Computed values

Compound, Case, Functional, Remark, "Infrared intensity (per cell, field normal to the surface) [km/mol]"
amorphous SiO2 with 4.1 OH per nm², "band of the O-C stretch of CH3 bonded to O (3 modes per cell) at the reacting site after the step O-H* + Si(nPr)(OMe)3 → O-Si(nPr)(OMe)2* + MeOH, 1.5 nm² cell", DFT-PBEsol, "not checked against measurements; one small patch, and a learned potential made the glass; another conformer than in r2SCAN+rVV10; the product may have lower forms", 150